RPBE gives the fcc Cu Σ5(310)[001] symmetric tilt grain boundary with substitutional W (boundary area 0.20 nm² per tungsten atom, laterally clamped tension normal to the boundary at 0 K, bicrystal with 40 sites, least width 3.6 Å, boundary spacing 12 Å, clean bicrystal length as gauge length, tension counted positive) a normal stress under 18% tensile strain of 16.3 GPa and a normal stress under 18.75% tensile strain of 16.6 GPa.